When the Ca4AgCuN2(010) surface (Amm2) (slab thickness = 8.8 Å) is calculated with r2SCAN+D3(BJ), the E_vac − EF is 2.98 eV.
We ran r2SCANh on the point defect Cr_Co in CoOsF6 (R-3) (1 in every 4 substituted) (remark: doubtful) and found that its calculated maximum gap around the Fermi energy is 0.407 eV.
We ran DFT (PBEsol) on the point defect Ta_Hf (9-fold site) in Hf3CuGa3 (C2/m) (x_Ta = 16.7%) and found that its density of states within about 0.4 eV of the Fermi energy is 0.548 states/eV per atom.
We ran HSE06 hybrid DFT on the point defect Cd_Ga (next to 4 Sb) in Ga7P2As2Sb3 (P1) (1 in every 14 substituted) and found that its ΔE_sub is 0.99 eV.
We ran WC on ZnScAlSnN4 (Pm) and found that its electron effective mass m* is 0.18 m_e.
We ran DFT-LDA on Fe5CoRh2 (I4/mmm) and found that its vt (polycrystal) is 3.200 km/s and its ΘD (elastic) is 469.1 K.
We ran DFT (PBEsol) on NbNiB2 (Pnma) and found that its cell volume per atom is 9.4 Å^3/atom.
We ran HSE06+D3(BJ) on the point defect S_Te (site 3 of 4) in BiTe2 (C2/m) (1 in every 24 substituted) (remark: doubtful: the k-points may have missed a band edge, or a crossing of bands) and found that its calculated maximum gap around the Fermi energy is 0.917 eV and its calculated E_gap (HOMO-LUMO) is 0.917 eV.